Crystal; Symmetry; Theory; Remark; Formation energy [eV per atom]
Cd4SSe2Te; P-4m2, No. 115; GAM; -; -0.5
RuMo3CN; Imm2, No. 44; DFT-PBEsol; -; -0.1
ordered Ga0.25Al0.75N; C2/m, No. 12; rVV10; doubtful: it includes the strain energy of another functional's geometry; -0.9
CuGaSTe; P-3m1; rVV10; -; -0.2
ordered CaTe0.2Se0.8; Immm, No. 71; MACE-MPA-0 (machine-learned potential); -; -2.0
SrCaGe2TeS3; Pm, No. 6; DFT (LDA); doubtful: it includes the strain energy of another functional's geometry; -1.1
Sc4HfCu; P4/mmm, No. 123; DFT-PBEsol; -; -0.1
MgGa2Se4; P-42m; WC; -; -0.8
GaInB3As5; Cm, No. 8; DFT-PBEsol; -; 0.1
In2Ga4PBi5; P3m1, No. 156; DFT (r2SCAN); -; 0.0
CaSnC4N4S4; C2, No. 5; rev-vdW-DF2; doubtful: it includes the strain energy of another functional's geometry; -0.2
In7P2As2Sb3; R3m; hybrid DFT (HSE06); -; -0.2
Zr3Si3N8; R-3m, No. 166; optB88-vdW; -; -1.2
In4Ga2Sb5As; P3m1, No. 156; PET-OMat-S (machine-learned potential); -; -0.1
Co2Pt2CuAl; P4mm, No. 99; TPSS; doubtful: it includes the strain energy of another functional's geometry; -0.2
WVS3Te; P3m1, No. 156; rVV10; -; -0.7
WRu3Si2; P4/mmm; hybrid DFT (HSE06); doubtful: it includes the strain energy of another functional's geometry; -0.6
TiMo; Imma, No. 74; DFT-PBEsol; -; -0.1
Ru3Cu2Al5; P4/mmm, No. 123; DFT (r2SCAN); -; -0.6
tin triphosphide; Pmm2, No. 25; DFT (r2SCAN); -; 0.2
LiCd2InTe2Se2; Fmm2, No. 42; N12; -; -0.5
ordered Mg0.5Zn0.5Se; Pmn21, No. 31; DFT-PBEsol; -; -0.9
CuAuSn; F-43m; revTPSS; -; 0.0
LaInTe2; Amm2, No. 38; mBEEF; -; -1.2
Ca2AuN; R3m; hybrid DFT (HSE06); doubtful: it includes the strain energy of another functional's geometry; -0.7
Mg7Sn; P-6m2, No. 187; DFT (r2SCAN); -; 0.0
Ba2Pt2Zn; R-3m, No. 166; DFT (r2SCAN); -; -0.7
Rb2InBiBrCl5; P1, No. 1; DFT (r2SCAN); -; -1.6
ZrNbCr4; F-43m, No. 216; DFT-PBEsol; -; 0.0
HfV2S4Se2; P-3m1, No. 164; DFT (r2SCAN); doubtful: it includes the strain energy of another functional's geometry; -1.2
HgCd2S2Se; Imm2, No. 44; DFT-PBEsol; -; -0.5
MgB2GeO6; R-3, No. 148; hybrid DFT (HSE06); doubtful: it includes the strain energy of another functional's geometry; -2.4